{"formula": "OH on clean α-Al2O3(1-102)", "case": "adsorbed without dissociation, 0.82/nm²", "xc": "r2SCAN+rVV10", "remark": "the gap nearly closes, so it's sensitive to the cell and method", "shortest bond from adsorbate O to surface Al [Å]": 1.80, "shortest hydrogen bond (O-H···O, from the adsorbate's H to the acceptor) [Å]": 2.02, "largest change in O-H bond length on adsorption [Å]": 0.003}
{"formula": "HCOOH adsorption complex on clean Al(111)", "case": "adsorbed without dissociation, 0.91/nm²", "xc": "rev-vdW-DF2", "shortest bond from adsorbate O to surface Al [Å]": 1.81}